formula & symmetry & system & functional & result \\
\hline
cubic perovskite SrFeO3 & Pm-3m & P substituting for O, 1 in 24 & DFT-HSE06 & mean density of states in a window of roughly ±0.4 eV centred on E_F 0.051 states/eV per atom; net magnetic moment of the simulation cell (spin only) 35.63 μ_B; maximum atom-resolved spin moment 4.071 μ_B \\
Zr3Ni4Si4 & Immm & - & r²SCAN+rVV10+SOC & mean density of states in a window of roughly ±0.4 eV centred on E_F 0.379 states/eV per atom \\